DFT results

DFT (r2SCAN) predicts that Cu<sub>29</sub>Se<sub>16</sub> (P1) has a shear modulus of 9 GPa and a Young's modulus of 25 GPa. DFT-PBEsol predicts that AuKLi (P4/nmm) has a shear modulus of 7 GPa and a Young's modulus of 18 GPa. DD-RSH-CAM gives FMg<sub>10</sub>N<sub>13</sub>P<sub>4</sub> (Cm) a computed band gap by DD-RSH-CAM of 4.92 eV. DFT (r2SCAN) gives N<sub>2</sub>TaTi (P6<sub>3</sub>/mmc) a density of 10.59 g/cm³, an energy above competing phases of 70 meV/atom, a cohesive energy of 7.14 eV/atom and a states at Fermi level of 0.46 per eV per atom.